Simulation summary

[DFT-r2SCAN] MgIr3 (Imm2, no. 44): longest Ir–neighbour distance in the first coordination sphere = 2.813 Å
[DFT-r2SCAN] Zr2CoIr3In2 (C222, no. 21), +2% biaxial strain in the (010) plane: longest Ir–neighbour distance in the first coordination sphere = 3.114 Å, perpendicular strain ε_⊥ along the (010) normal = -2.292 %
[DFT-r2SCAN] Ir2CoNi (C2/m), +1.5% uniaxial strain along [100]: longest Ir–neighbour distance in the first coordination sphere = 2.658 Å, ⟨ε_⊥⟩ = -0.305 %
[DFT-PBEsol] B19 MoIr, +2% biaxial strain in the (001) plane: longest Ir–neighbour distance in the first coordination sphere = 2.800 Å, perpendicular strain ε_⊥ along the (001) normal = -1.222 %
[DFT-r2SCAN] ReIr5 (Cmmm, no. 65), +3% biaxial strain in the (001) plane: longest Ir–neighbour distance in the first coordination sphere = 2.924 Å, perpendicular strain ε_⊥ along the (001) normal = -2.337 %
[DFT-r2SCAN] Ir5Pt (Cmmm, no. 65): longest Ir–neighbour distance in the first coordination sphere = 2.766 Å
[DFT-r2SCAN] ScIrGa2 (Cmcm, no. 63): longest Ir–neighbour distance in the first coordination sphere = 2.942 Å
[DFT-PBEsol] PrIrPt (Imma), -1% uniaxial strain along [100]: longest Ir–neighbour distance in the first coordination sphere = 2.697 Å, ⟨ε_⊥⟩ = 0.300 %
[DFT-r2SCAN] Y2IrSi (Amm2, no. 38), +2% uniaxial strain along [001]: longest Ir–neighbour distance in the first coordination sphere = 2.463 Å, ⟨ε_⊥⟩ = -0.657 %
[DFT-r2SCAN] Y2Ir2In (Immm): longest Ir–neighbour distance in the first coordination sphere = 3.325 Å
[DFT-r2SCAN] Ir2In2B (Immm), at 3 GPa: longest Ir–neighbour distance in the first coordination sphere = 2.115 Å, volume strain ε_V = -1.759 %
[DFT-r2SCAN] HfIrCu (Cmcm, no. 63), +1.6% biaxial strain in the (010) plane: longest Ir–neighbour distance in the first coordination sphere = 3.126 Å, perpendicular strain ε_⊥ along the (010) normal = -1.788 %
[DFT-r2SCAN] Ir2RhAl3 (Cmmm, no. 65), +2% biaxial strain in the (001) plane: longest Ir–neighbour distance in the first coordination sphere = 2.618 Å, perpendicular strain ε_⊥ along the (001) normal = -1.548 %
[DFT-r2SCAN] MnIr2 (Cmmm, no. 65), +3.6% uniaxial strain along [010]: longest Ir–neighbour distance in the first coordination sphere = 2.791 Å
[DFT-r2SCAN] B19 WIr (Pmma, no. 51): longest Ir–neighbour distance in the first coordination sphere = 2.810 Å